Simulation summary

[r2SCAN] LaHf2Ir2 (space group No. 139): enthalpy of formation = -0.90 eV atom⁻¹
[r2SCAN] zircon-type holmium orthovanadate: enthalpy of formation = -3.19 eV atom⁻¹
[PET-OMAD-S (machine-learned potential)] SrScAgTe3 (space group Cmcm): enthalpy of formation = -1.10 eV atom⁻¹
[MS2] Mg3Cd4ZnO8 (space group Pmm2) (remark: doubtful: it includes the strain energy of another functional's geometry): enthalpy of formation = -1.74 eV atom⁻¹
[r2SCAN+rVV10] Pt2Co2SiGe (space group P4mm) (remark: doubtful: it includes the strain energy of another functional's geometry): enthalpy of formation = -0.33 eV atom⁻¹
[PBEsol] Zr4NiAg (space group No. 124): enthalpy of formation = -0.18 eV atom⁻¹
[PET-OMAD-S (machine-learned potential)] LiAg3Cl4 (space group I-42m): enthalpy of formation = -0.76 eV atom⁻¹
[rev-vdW-DF2] HfTaS2Se2 (space group No. 8), two-dimensional crystal, 1 monolayer (remark: doubtful: it includes the strain energy of another functional's geometry): enthalpy of formation = -1.21 eV atom⁻¹
[LDA] YIr2GaSi (space group No. 129) (remark: doubtful: it includes the strain energy of another functional's geometry): enthalpy of formation = -0.98 eV atom⁻¹
[PET-OMat-S (machine-learned potential)] Co5NiCu10 (space group No. 38): enthalpy of formation = 0.15 eV atom⁻¹
[r2SCAN+SOC] BaAgCuS2 (space group No. 67): enthalpy of formation = -1.09 eV atom⁻¹
[optB88-vdW] Mg2VO4 (space group Fd-3m) (remark: doubtful: it includes the strain energy of another functional's geometry): enthalpy of formation = -2.89 eV atom⁻¹
[LDA] InAlSe3 (space group No. 160), two-dimensional crystal, 1 monolayer: enthalpy of formation = -0.62 eV atom⁻¹
[r2SCAN] Ag3SeF2 (space group No. 71): enthalpy of formation = -0.85 eV atom⁻¹
[HSE06] Ge5Si (space group No. 157): enthalpy of formation = 0.02 eV atom⁻¹
[PBEsol] CrTi2ZrN4 (space group R3m): enthalpy of formation = -1.54 eV atom⁻¹
[PBEsol] YMoO3 (space group Pnma) (remark: not the ground state; doubtful): enthalpy of formation = -2.53 eV atom⁻¹
[AM05] Ca6O5F (space group No. 12) (remark: doubtful: it includes the strain energy of another functional's geometry): enthalpy of formation = -2.97 eV atom⁻¹
[HSE06] ZrTaSi (space group No. 139) (remark: doubtful: it includes the strain energy of another functional's geometry): enthalpy of formation = -0.81 eV atom⁻¹
[PET-OMAD-S (machine-learned potential)] ordered Sr2Al0.5Ga0.5Te4 (space group No. 6): enthalpy of formation = -1.07 eV atom⁻¹
[optPBE-vdW] Ti2Se3 (space group No. 167) (remark: doubtful: it includes the strain energy of another functional's geometry): enthalpy of formation = -1.15 eV atom⁻¹
[r2SCAN] AgCuGa2Se4 (space group No. 38): enthalpy of formation = -0.51 eV atom⁻¹
[PET-OMat-S (machine-learned potential)] MnPdCo3Ni3 (space group No. 6): enthalpy of formation = 0.02 eV atom⁻¹
[LDA] ZnGa2Po4 (space group I-42m) (remark: doubtful: it includes the strain energy of another functional's geometry): enthalpy of formation = -0.07 eV atom⁻¹
[PET-OMat-S (machine-learned potential)] Lu4As2SbBi (space group No. 10): enthalpy of formation = -1.13 eV atom⁻¹
[r2SCAN] CrAg8 (space group No. 139): enthalpy of formation = 0.07 eV atom⁻¹
[BEEF-vdW] HgGeSb2 (space group I-42d): enthalpy of formation = 0.14 eV atom⁻¹
[MACE-MPA-0 (machine-learned potential)] AgIn5 (space group No. 65): enthalpy of formation = 0.03 eV atom⁻¹
[SevenNet-0 (machine-learned potential)] Ti6C2N (space group No. 136): enthalpy of formation = -0.97 eV atom⁻¹
[LDA] CsH (space group P63/mmc): enthalpy of formation = -0.30 eV atom⁻¹; vs observed: CsH (Fm-3m): formation enthalpy = -13 kcal/mol
[PBEsol] ordered In0.5Al0.5N (space group No. 33): enthalpy of formation = -0.72 eV atom⁻¹
[HSE06] TiGe (space group No. 63) (remark: doubtful: it includes the strain energy of another functional's geometry): enthalpy of formation = -0.64 eV atom⁻¹